Computed values

Ag4SnSb in P4/mmm
functional: r²SCAN+SOC
ΔHf: 0.11 eV/atom

Ti2MoSn in Ama2
functional: r²SCAN+SOC
cell volume per atom: 17.2 Å³/atom

CoNi3Te8 in R-3
functional: OFR2
average DOS within approximately ±0.4 eV of the Fermi level: 0.631 states/eV per atom

LiHg2TlTe2Se2 in C2
functional: r2SCAN
ρ_calc: 6.762 g/cm³
⟨dNN⟩: 2.653 angstrom
a: 14.05 angstrom
cell length b: 6.311 angstrom
c-axis length: 6.324 angstrom
lattice parameter β (conventional cell): 116.0 degrees

HfNbInAl in P4mm
functional: PBEsol
ΔHf: -0.22 eV/atom

CaSnSe2 in P4/mmm
functional: optB88-vdW
cell volume per atom: 27.4 Å³/atom

BaZn3O4 in Cmmm
functional: r2SCAN
ρ_calc: 5.306 g/cm³
⟨dNN⟩: 2.086 angstrom
a: 5.696 angstrom
cell length b: 11.36 angstrom
c-axis length: 3.845 angstrom
avg. NN distance at the Zn site (4 neighbors): 1.998 angstrom

Mg3Si2 in P4/mbm
functional: r2SCAN
ρph(300 K) in the ab plane: 16.49 uOhm cm
phonon-induced electrical resistivity in the c direction at room temperature: 7.000 uOhm cm
λe-ph: 0.328
conduction-electron mean free path at room temperature: 14.58 nm

Ba2Cu in P-3m1
functional: PBEsol
ρλ perpendicular to the c-axis: 23.65 10⁻¹⁶ Ω m²
ρλ along the c-axis: 22.13 10⁻¹⁶ Ω m²

L12 PdCu3 in Pm-3m
functional: HSE03
average DOS within approximately ±0.2 eV of the Fermi level: 0.253 states/eV per atom

TiIrZnCu in F-43m
functional: r2SCAN
ΔHf: -0.32 eV/atom

RbScO2 in P63/mmc
functional: PBEsol
calculated Eg: 3.42 eV

RhAsSe in P213
functional: PBEsol
cell volume per atom: 17.3 Å³/atom

CuCdZn5Se7 in R3m
functional: PET-OMat-S (machine-learned potential)
lowest zone-center optical phonon frequency (negative if imaginary): 24.58 1/cm

Al3BiSb2O6 in C2/m
functional: HSE06
average DOS within approximately ±0.4 eV of the Fermi level: 0.118 states/eV per atom
highest zone-center phonon frequency of the computed cell: 632.7 1/cm
mixing enthalpy with respect to C2/m AlBiO2 and C2/m AlSbO2: 0.003 meV atom⁻¹

SbO2At in Cmcm, +2% biaxial strain in the (001) plane
functional: rVV10
cell volume per atom: 22.3 Å³/atom